First-principles data

At the PBEsol level, Pd2TiO6 [P-31m] (remark: without LO-TO splitting) shows a top zone-centre optical mode of 703 cm-1.
According to r2SCAN+D3(BJ), C6H16Al2Cl4N2 [P-1] (remark: without LO-TO splitting) has a top zone-centre optical mode of 3135 cm-1.
At the PBEsol level, NiPt7 [Fm-3m] (remark: without LO-TO splitting) shows a top zone-centre optical mode of 214 cm-1.
At the SevenNet-l3i5 (machine-learned potential) level, Ta4Li3CsO12 [Im-3] (remark: without LO-TO splitting) shows a top zone-centre optical mode of 825 cm-1.